r²SCAN run on MgZr₂As₂ (magnesium zirconium arsenide) in P4/mbm, (1 0 0) facet, film 14.6 angstroms in thickness finished: work function φ = 4.1 eV
HSEsol run on Ru₂IrSi₃ (ruthenium iridium silicide) in P4/mmm, (1 0 1) facet, film 8.4 angstroms in thickness finished: work function φ = 4.5 eV
PBEsol run on SrAgAl₂Si (strontium silver aluminum silicide) in Imm2, (0 1 0) facet, film 6.6 angstroms in thickness finished: work function φ = 3.7 eV
WC run on Ir (iridium), (0001) thin film, ca. 13 Å thick, outermost iridium exchanged for ruthenium finished: work function φ = 5.2 eV